{"compound": "bilayer of α-In2Se3-type In2S3 (fourfold side down) on α-In2Se3-type In2S3 (fourfold side up) in AcBbA BaAcB stacking", "system": "stacking listed bottom to top, anions in uppercase", "method": "optB86b-vdW", "remark": "not checked against measurements; a layer's own planes slip at some shifts, so it may keep its form only by symmetry", "valence band maximum relative to the vacuum above [eV]": -7.154, "conduction band minimum relative to the vacuum above [eV]": -6.208}
{"compound": "wz-Al₀.₆₇Sc₀.₃₃N:Zn,Hf with 2.08% Zn and 2.08% Hf as percentages of all cation sites", "system": "unstressed, disorder represented by a single Al₃₀Sc₁₆HfZnN₄₈ quasirandom cell", "method": "HSE06", "remark": "this method missed its lab check", "theoretical band gap (counting any defect levels) [eV]": 4.42}
{"compound": "gas-phase reaction Ni(Me-amd)2 → Ni(CH3NC(CH3)NCH2) + HMe-amd", "system": "HMe-amd: N,N'-dimethylacetamidine, Me-amd: N,N'-dimethylacetamidinate", "method": "ωB97M-V//PBE0-D3(BJ)", "remark": "this method missed its lab check on main-group barriers; the saddle lies below the separated products; a bond opens before this saddle, over an unknown barrier", "activation enthalpy at 298 K (one step) [kJ/mol]": 219.7}
{"compound": "Ru(EtCp)(dmpd) adsorbed on Ru(0001) precovered with 10.1 H per nm²", "system": "1.59 nm² cell, dmpd: 2,4-dimethylpentadienyl", "method": "rev-vdW-DF2", "remark": "this method missed its lab check on clean surfaces; the search may have missed a lower arrangement of the layer", "adsorption energy (negative if bound) [eV]": -1.31, "change in adsorption energy from the clean surface (positive if weaker) [eV]": 0.19}
{"compound": "Co(0001) with adsorbed CH₃NC(CH₃)(O)NCH₂", "method": "rev-vdW-DF2", "C-C bond length within the adsorbate [Å]": 1.52, "C-O bond length within the adsorbate [Å]": 1.35}
{"compound": "a-GaZnO (Ga:Zn = 1:5)", "system": "O atom (bonded to 1 Ga and 3 Zn; 3.89 Å from the defect) at interstitial H (charge -1; as a hydroxyl; nearest metals Zn at 2.2 Å, Ga at 2.3 Å, Zn at 2.5 Å, Zn at 2.6 Å and Zn at 2.7 Å)", "method": "HSE06 on r2SCAN geometries", "remark": "such values missed their lab check; a learned potential made the glass; metals trap two of the electrons, and in HSE06 such forms are almost never as stable as charge +1; includes a lasting rearrangement of the glass", "quadrupole coupling C_Q of ¹⁷O [MHz]": 3.91}
{"compound": "wurtzite AlN, 180° domain wall, (213̄0) wall plane", "system": "IDB* model, kink interval 2½ cells, step mechanism: kink motion, biaxial strain (in the plane perpendicular to the polarization axis): -2%", "method": "LDA on r2SCAN+rVV10 geometries", "remark": "not checked against measurements", "wall energy [mJ/m²]": 335.4, "barrier for the whole wall to move one step [mJ/m²]": 241.2}
{"compound": "(3-dimethylaminopropyl)dimethylindium adsorbed on bare amorphous InGaZnO4", "system": "molecular adsorbate, areal density 0.86 nm⁻²", "method": "rev-vdW-DF2//r2SCAN+rVV10", "remark": "not checked against measurements; partly dissociated, with a bond stretched by over 18%; one small patch, and a learned potential made the glass; at best metastable, as a reacted form is lower in r2SCAN+rVV10", "adsorption energy (negative if bound) [eV]": -1.72}
{"compound": "Ce-doped polar orthorhombic ZrO₂ (Pca2₁) with Ce on 25% of cation sites", "system": "unstressed, disorder represented by a single Zr₂₄Ce₈O₆₄ quasirandom cell", "method": "HSE06", "remark": "the polar phase is strongly distorted", "mean static permittivity (at fixed strain)": 33.3, "static permittivity along the long axis a (at fixed strain)": 24.3, "static permittivity along b (at fixed strain)": 31.7, "static permittivity along the polar axis c (at fixed strain)": 43.8}
{"compound": "CH₂CH* → CH₂* + CH* on Al/Sc-terminated Al₃Sc(111)", "method": "harmonic transition-state theory on RPBE//rev-vdW-DF2", "log10 of the forward rate constant in s⁻¹ (200 °C)": 3.2, "log10 of the forward rate constant in s⁻¹ (300 °C)": 5.0, "log10 of the forward rate constant in s⁻¹ (400 °C)": 6.2, "log10 of the backward rate constant in s⁻¹ (300 °C, per site at unit coverages)": 2.6}
{"compound": "Ni2Si", "space_group": "Pnma", "system": "randomly placed Ni atoms on Si sites, 3.1 per 100 lattice sites, or 9% of the Si sites", "method": "LDA on PBEsol geometries", "density of states at the Fermi level [states/(eV atom)]": 0.43}
{"compound": "pair of neutral Na and S atoms in vacuum", "system": "lowest state identified, spin-unrestricted SCF", "method": "scalar-relativistic r2SCAN", "expectation value of S² (0.9 Å apart)": 0.76, "expectation value of S² (1 Å apart)": 0.76, "expectation value of S² (1.1 Å apart)": 0.76, "expectation value of S² (1.2 Å apart)": 0.76, "expectation value of S² (1.3 Å apart)": 0.76, "expectation value of S² (1.4 Å apart)": 0.75}